Within r2SCAN, Mg2AgZn16 in R3m is found to have a reflectivity at 450 nm of 79 %, a reflectivity at 550 nm of 78 %, a reflectivity at 633 nm of 76 % and a reflectivity at 650 nm of 76 %.
MgMn4Ta4Nb4O24 in P2 was studied in r2SCAN+U, where its net spin moment equals 0.00 μB/atom.
Hf2ZrInC in P4/mmm was studied in r2SCAN, where its worst-axis ρ0λ equals 19.7 ×10⁻¹⁶ Ω m².
Within r2SCAN, MgTeF6 in R-3 is found to have a magnesium electric field gradient (Vzz) of -0.142 ×10²¹ V/m², an asymmetry parameter of the electric field gradient at Mg of 0.00, an absolute value of the nuclear quadrupole coupling constant of magnesium of 0.684 MHz, a highest nuclear quadrupole resonance frequency of magnesium of 0.205 MHz, a tellurium electric field gradient (Vzz) of -1.27 ×10²¹ V/m² and an asymmetry parameter of the electric field gradient at Te of 0.00.
Rb2Cu2ThTe4 in C2/m was studied in r2SCAN+rVV10, where its average net Bader charge per Rb atom equals 0.78 e, its average net Bader charge per Cu atom equals 0.20 e, its average net Bader charge per Th atom equals 2.02 e and its average net Bader charge per Te atom equals -0.99 e.
Mn2CuGe2 in Pmma was studied in r2SCAN, where its logarithmic volume derivative of the magnetic moment equals 1.24 and its bulk modulus (K) equals 96.1 GPa.
Within r2SCAN, Ce3PdPt2InSn2 in Amm2 is found to have a nearest-neighbour bond length d(Pd–Sn) of 2.79 Å, a nearest-neighbour bond length d(Pd–In) of 2.84 Å, a nearest-neighbour bond length d(Pt–In) of 2.91 Å and a nearest-neighbour bond length d(Ce–Pt) of 3.08 Å.
The 119Sn Mössbauer effect in Ca2SnSe4 in Pbam was studied in r2SCAN+rVV10, where its Sn Mössbauer isomer shift with respect to CaSnO3 or SnO2 equals 1.45 mm/s, its Sn quadrupole splitting equals 0.88 mm/s, its tin electric field gradient (Vzz) equals -10.6 ×10²¹ V/m² and its asymmetry parameter of the electric field gradient at Sn equals 0.16.
TlSrCl3 in Cmcm was studied in r2SCAN+rVV10, where its c-axis hole effective mass equals 1.3 mₑ, its effective mass of holes in the a direction equals 1.6 mₑ and its hole effective mass along b equals 2.5 mₑ.
Within r2SCAN, NiSbF in Pmmn is found to have an intraband plasma frequency of 4.84 eV, a root-mean-square Fermi velocity of 5.79 ×10⁵ m/s, a resistivity–mean free path product (ρλ) of 13.2 ×10⁻¹⁶ Ω m², a ħω_p,min of 2.97 eV, a largest intraband plasma frequency of 5.56 eV and a figure of merit ρλ along the optimal transport axis of 10.5 ×10⁻¹⁶ Ω m².
Within HSE06, Ba2GeSe2S2 in P2_1/m is found to have a calculated electronic band gap of 2.87 eV.
Within r2SCAN, Pd4Cu5As in C2/m is found to have an interband part of Im ε(ω) at a photon energy of 3 eV of 10 and an interband part of Im ε(ω) at a photon energy of 5 eV of 5.7.
Within r2SCAN, Cu5Al in C2/m is found to have a worst-axis ρ0λ of 7.96 ×10⁻¹⁶ Ω m².
Cu2Ti3Sb(PO4)6 in R3 was studied in r2SCAN+U, where its formation energy from the elements equals -2.44 eV atom⁻¹.
Within r2SCAN, NpPt5Si in P4/mmm is found to have an average net Bader charge per Np atom of 1.69 e, an average net Bader charge per Pt atom of -0.63 e and an average net Bader charge per Si atom of 1.47 e.
Within r2SCAN+rVV10, ordered CsI0.5Br0.5 in R-3m is found to have a cell volume per atom of 51.5 A^3/atom.